Crystal; Symmetry; System; Functional; Remark; Result
Ta₂W₃Ru₄; P3̄m1; lattice parameters set to Ta₂W₃Mo₄ values; HSE06 hybrid DFT; -; calculated band gap 0.00 eV
C40 tantalum disilicide; P6₄22; -; PET-MAD-S 1.6 (machine-learned potential); without LO-TO splitting; highest phonon wavenumber at q = 0 (without LO–TO splitting) 387 cm-1
Zr₂AlN₃; Immm; -; revTPSS; -; calculated band gap 0.00 eV
Mg2PbSiAs4; I-4; -; BEEF-vdW; -; bulk modulus K 47 GPa